| Formula | Symmetry | Method | Result |
|---|---|---|---|
| BiLa₃O₇ | Cmcm, #63 | DFT (r2SCAN) | Bi 6p orbital occupancy per atom 1.1; normalized first moment of the occupied Bi 6p projected density of states about the VBM -3.88 eV; O 2p orbital occupancy per atom 4.8; normalized first moment of the occupied O 2p projected density of states about the VBM -1.61 eV |
| Pd4CuZn8 | Pmm2 | DFT (r2SCAN) | Pd 4d orbital occupancy per atom 9.6; Pd 4d-band center vs. EF (occupied states) -3.37 eV; Cu 3d orbital occupancy per atom 9.8; Cu 3d-band center vs. EF (occupied states) -3.13 eV; Zn 3d orbital occupancy per atom 10; Zn 3d-band center vs. EF (occupied states) -7.62 eV |
| CeCu₂Sn₂ | P4/nmm, #129 | DFT (r2SCAN) | Ce 5d orbital occupancy per atom 2.2; Ce 5d-band center vs. EF (occupied states) -2.31 eV; Ce 4f orbital occupancy per atom 1.2; Ce 4f-band center vs. EF (occupied states) -0.47 eV; Cu 3d orbital occupancy per atom 9.7; Cu 3d-band center vs. EF (occupied states) -3.35 eV |
| ordered Ba₀.₅Sr₁.₅Ag | C2/m, #12 | DFT (r2SCAN) | Ba 5p orbital occupancy per atom 6.0; Ba 5p-band center vs. EF (occupied states) -14.50 eV; Ag 4d orbital occupancy per atom 9.9; Ag 4d-band center vs. EF (occupied states) -5.06 eV |
| antiperovskite Mg₃NSb | - | DFT (r2SCAN) | Sb 5s orbital occupancy per atom 1.8; normalized first moment of the occupied Sb 5s projected density of states about the VBM -9.33 eV; Sb 5p orbital occupancy per atom 5.0; normalized first moment of the occupied Sb 5p projected density of states about the VBM -2.39 eV; N 2p orbital occupancy per atom 5.0; normalized first moment of the occupied N 2p projected density of states about the VBM -2.94 eV |
| Ga₂HoPd | Cmcm, #63 | DFT (r2SCAN) | Ho 5d orbital occupancy per atom 2.1; Ho 5d-band center vs. EF (occupied states) -2.60 eV; Pd 4d orbital occupancy per atom 9.2; Pd 4d-band center vs. EF (occupied states) -3.56 eV; Ga 4s orbital occupancy per atom 1.1; Ga 4s-band center vs. EF (occupied states) -6.74 eV |
| CeGe₂IrRh | P4/nmm, #129 | DFT (r2SCAN) | Ce 5d orbital occupancy per atom 2.2; Ce 5d-band center vs. EF (occupied states) -2.78 eV; Ce 4f orbital occupancy per atom 1.1; Ce 4f-band center vs. EF (occupied states) -0.43 eV; Rh 4d orbital occupancy per atom 8.3; Rh 4d-band center vs. EF (occupied states) -2.84 eV |
| Ag₄Mg₇Sr₃ | C2/m, #12 | DFT (r2SCAN) | Ag 4d orbital occupancy per atom 9.9; Ag 4d-band center vs. EF (occupied states) -5.19 eV |